First-principles data

## MgO (Fm-3m), N$_{\mathrm{O}}$ defect, μ$_{tot}$(q = +4) = 1 μB, μ$_{tot}$(q = +3) = 0 μB
DFT-r2SCAN results
remark: it has rearranged away from the named sites; the spin is unsure; an unsure charge correction; one charge would lose its carrier to a band
ΔQ (+4/+3): 1.52 amu^½ Å
ΔR$_{max}$ between charge states +4 and +3: 0.20 Å

## hydroxylated wurtzite ZnO(10-10), with 3.0 terminal OH, 3.0 bridging OH and 3.0 H2O per nm², reaction O-H* + SiH2Cl2 → O-SiH2Cl* + HCl (first ligand exchange), 1.34 nm² cell
transition-state theory on ωB97M-V//r2SCAN+rVV10 results
remark: r2SCAN+rVV10 missed its lab check on barriers; a higher saddle may lie on the way
log10 of the rate coefficient in s⁻¹ for crossing the barrier out of the adsorbed state at 400 °C: 6.9

## isolated N adatom on Ir(100)
transition-state theory on PBEsol with r2SCAN+rVV10's prefactor results
remark: the same calculation in r2SCAN+rVV10 missed its lab check on barriers
single-path hopping rate in the most favorable direction at 25 °C: 4e+07 s⁻¹
single-path hopping rate in the most favorable direction at 100 °C: 3.9e+08 s⁻¹
single-path hopping rate in the most favorable direction at 250 °C: 5.2e+09 s⁻¹
single-path hopping rate in the most favorable direction at 400 °C: 2.2e+10 s⁻¹

## five-coordinate site of α-AlF$_{3}$(01-12), ligand transfer F* + BCl3 → Cl* + BFCl2, which hands Cl to a top Al atom (originally bonded to 5 F), 1.92 nm² surface cell
RPBE//r2SCAN+rVV10 results
remark: not checked against measurements
energy of the most stable bound state found, relative to the separated reactants: -0.16 eV

## bare α-Al2O3(0001), F atom (bonded to S, and to Al of the surface) of intact adsorbed SF4, coverage 0.73 per nm²
r2SCAN on r2SCAN+rVV10 geometries results
remark: partly dissociated, with a bond stretched by over 18%; at best metastable, as a reacted form is lower; less sure, as electrons probably drifted into a level that the hole pulls down
Bader charge of F with the core hole (hole charge included): 0.00 e
Bader electrons gained by the adsorbate upon core-hole creation (overestimates the charge transfer): 0.34

## a-In-Ga-O (cation ratio In:Ga = 2:1), O atom (bonded to 3 In and 1 Ga; 2.49 Å from the defect) at an O vacancy with one H 4.3 Å away (charge -1; as H on metal; the missing O was bonded to 2 In and 1 Ga; the metals nearest to the vacant site are In at 1.8 Å, In at 2.0 Å, In at 2.2 Å, In at 2.3 Å and In at 3.8 Å)
DFT-r2SCAN results
remark: not checked against measurements; a learned potential made the glass; it may ionize in a larger cell; metals trap two of the electrons, and in HSE06 such forms are almost never as stable as charge +1; without the cell's charged background, about 0.2 eV higher per unit of positive charge; with the core hole its sign may differ
initial-state oxygen 1s core-electron binding energy minus its mean value in the film without defects: -0.20 eV
initial-state ΔBE(O 1s) vs. the same atom without the defect: -0.37 eV

## adsorbate-free Co (0001) facet, N atom (bonded to 2 C and Si; one of 3 alike) of intact adsorbed SiH(NMe2)3, coverage = 1.19/nm2
RPBE ΔSCF on r2SCAN+rVV10 geometries results
remark: its lab check passed, but had no case like this; at best metastable, as a reacted form is lower; the hole is probably overscreened in this small cell
E$_{B}$(N 1s) (E$_{F}$ = 0, calibrated to one experimental line): 398.92 eV

## bilayer of WSiGeN4 (N-Ge-N-W-N-Si-N from the bottom) on WSi2N4 in AbBcBbA CaAbAaC stacking, stacking written from the bottom layer up, anion sites capitalized, lattice mismatch fully accommodated by strain
rev-vdW-DF2 with spin-orbit coupling results
remark: not checked against measurements
valence band maximum at the Γ point with respect to the top-surface vacuum level: -4.823 eV
layer-resolved VBM weight (layer 1, numbered bottom to top): 98 %
layer-resolved VBM weight (layer 2, numbered bottom to top): 2 %
conduction band edge at K with respect to the vacuum level above the slab: -3.452 eV
layer 1 contribution to the CBM (layers counted from the bottom): 0.00 %
layer 2 contribution to the CBM (layers counted from the bottom): 100 %